{"compound": "K2NaTiOF5(100) surface", "space_group": "I4mm", "system": "film thickness 11.7 Å", "method": "r2SCAN", "electron affinity [eV]": 2.8}
{"compound": "calcium metagermanate perovskite(001) surface", "space_group": "Pnma", "system": "film thickness 5.3 Å", "method": "r2SCAN", "electron affinity [eV]": 2.3}
{"compound": "ordered GeSe0.5Te0.5(010) surface", "space_group": "Cm", "system": "film thickness 6.1 Å", "method": "HSE06", "electron affinity [eV]": 4.1}
{"compound": "Bi3InSb2Te9", "space_group": "Cm", "system": "sheet, 1 layer", "method": "HSEsol+SOC", "remark": "doubtful", "electron affinity [eV]": 4.8}
{"compound": "CsK4H5", "space_group": "C2/m", "system": "(110) surface, 11.5 Å film", "method": "WC", "electron affinity [eV]": 0.4}
{"compound": "KNa2P(100) surface", "space_group": "Pmmn", "system": "film thickness 14.7 Å", "method": "PBEsol+D3(BJ)", "electron affinity [eV]": 2.5}
{"compound": "CaAuAs(11-20) surface", "space_group": "P6_3mc", "system": "film thickness 11.0 Å", "method": "r2SCAN", "electron affinity [eV]": 3.3}
{"compound": "LiScSi2O6(001) surface", "space_group": "C2/c", "system": "film thickness 7.5 Å", "method": "MS-PBEl", "electron affinity [eV]": 3.0}
{"compound": "Ti2Te3", "space_group": "C2/m", "system": "(001) surface, 17.3 Å film", "method": "r2SCAN", "electron affinity [eV]": 4.4}
{"compound": "PdGeS3", "system": "sheet", "method": "HSE06", "remark": "doubtful: this method may have relaxed the cell to another structure than the given one", "electron affinity [eV]": 4.3}
{"compound": "Tl2Cu2SnSe4(110) surface", "space_group": "Fmm2", "system": "film thickness 16.0 Å", "method": "r2SCAN", "remark": "doubtful: the cells may differ in a second way, such as a distortion that only some of them made, so their differences needn't come from the stated change", "electron affinity [eV]": 4.5}
{"compound": "MoSTe", "space_group": "Pmmn", "system": "sheet, 1 layer", "method": "r2SCAN+D3(BJ)-ATM", "electron affinity [eV]": 4.0}
{"compound": "Pb2SeTe", "space_group": "P4/nmm", "system": "(101) surface, 8.4 Å film", "method": "PBEsol", "electron affinity [eV]": 4.0}
{"compound": "Rb4IrO4(010) surface", "space_group": "C2/m", "system": "film thickness 9.7 Å", "method": "HSE06", "electron affinity [eV]": 2.4}
{"compound": "ordered In0.75Ga0.25Se", "space_group": "Cm", "system": "nanosheet, 2 monolayers", "method": "rVV10", "remark": "doubtful", "electron affinity [eV]": 4.9}
{"compound": "SrBeSbH(11-20) surface", "space_group": "P3m1", "system": "film thickness 4.2 Å", "method": "r2SCAN+D3(BJ)-ATM", "electron affinity [eV]": 2.8}
{"compound": "SnZnTe2", "system": "sheet", "method": "HSE06", "remark": "doubtful", "electron affinity [eV]": 4.4}
{"compound": "double perovskite calcium magnesium tungstate(010) surface", "system": "film thickness 5.6 Å", "method": "PBEsol", "electron affinity [eV]": 2.2}
{"compound": "Pb5SnS6(110) surface", "space_group": "P2/m", "system": "film thickness 10.8 Å", "method": "TASK", "electron affinity [eV]": 3.1}
{"compound": "dicopper tin trisulfide(100) surface", "space_group": "Cmc2_1", "system": "film thickness 11.4 Å", "method": "HSEsol", "electron affinity [eV]": 4.4}
{"compound": "Ba3GeO(001) surface", "space_group": "Pnma", "system": "film thickness 7.4 Å", "method": "HSE06", "electron affinity [eV]": 1.5}
{"compound": "RbIF", "system": "(101) film, about 8 Å thick (on the ordered crystal's own axes), with Na for the outermost Rb", "method": "PBEsol", "electron affinity [eV]": 3.6}
{"compound": "SrPtH4(001) surface", "space_group": "Immm", "system": "film thickness 3.5 Å", "method": "vdW-DF3-opt1", "electron affinity [eV]": 4.3}
{"compound": "K2BC3N3", "space_group": "Fdd2", "system": "(010) surface, 13.3 Å film", "method": "LDA", "electron affinity [eV]": 1.6}